A 2D slab of MoW3P4Br4 was studied in PBEsol (remark: doubtful), where its E_vac − E_VBM equals 3.29 eV.